r²SCAN run on CaYbC2Br (P-1) finished: avg. Bader charge (Ca) = 1.45 e, avg. Bader charge (Yb) = 1.54 e, avg. Bader charge (C) = -1.06 e, avg. Bader charge (Br) = -0.86 e
r2SCAN+rVV10 run on Pa2O3Br4 (C2/m, #12) finished: Br 4p orbital occupancy per atom = 5.2, Br 4p-band center vs. VBM (occupied states) = -1.63 eV